Formula; Symmetry; System; Functional; Result
BiSbSeTe2; Pm; ultrathin sheet, thickness of 2 layers; rev-vdW-DF2; computed E_g^dir 0.450 eV
Ga3NAs2; P3m1; -; MS2; N(E) within ~0.2 eV of E_F 0.090 states/eV per atom